DFT results

Cs₃NaPb₄ [Cmcm] by r2SCAN meta-GGA -> computed bandgap 0.8 eV
V3Ru4Si [R-3m] by r2SCAN meta-GGA -> computed bandgap 0.0 eV
MgHgCd2S4 [I-42m] by GW (G₀W₀@HSE06) -> computed bandgap 2.8 eV
HfMn₂ [P6₃/mmc] by r2SCAN meta-GGA -> computed bandgap 0.0 eV